Calculated properties

r2SCAN with semicore states gives an O atom (bonded to 2 In and 2 Ga at 1.88 to 2.38 Å) in a-InGaZnO4 (undefected host, quenched structure no. 6) (remark: such values missed their lab check; a learned potential made the glass) a quadrupole coupling C_Q of ¹⁷O of -3.31 MHz.